DFT results

[r2SCAN ΔSCF] monoclinic HfO2 (space group P21/c), vacancy of Hf next to interstitial H, charge -3, atom: Hf with 7 O at 1.94 to 2.38 Å, 2.9 Å from the defect (remark: such values missed their lab check, which had only other elements; the frozen core may make Hf's shifts 10 to 20% too large): Hf 4f core-level shift relative to the perfect crystal = -0.96 eV, initial-state contribution to the Hf 4f core-level shift relative to the perfect crystal = -0.96 eV, final-state relaxation contribution to the Hf 4f BE shift from the perfect-lattice value = 0.00 eV
[rev-vdW-DF2] Mn_2 cluster on monolayer WS2, minimum-energy configuration found, non-reacted with the surface (remark: the same calculation in r2SCAN+rVV10 missed its lab check; rests on an intact structure that is metastable against reacting with the surface; its magnetic state differs between methods): per-atom dissociation energy of the supported cluster into isolated adatoms = 0.43 eV, E_detach (one atom to an isolated adatom) = 0.85 eV, mean adsorption energy per atom relative to free atoms (positive = exothermic) = 1.06 eV